crystal; space group; functional; unit cell dimension a [angstrom]; cell length c [angstrom]; density [g/cc]; average nearest-neighbor distance ⟨d_NN⟩ [angstrom]
ordered Mo0.125W0.875; P4/mmm; r²SCAN; 4.485; 6.341; 18.01; 2.745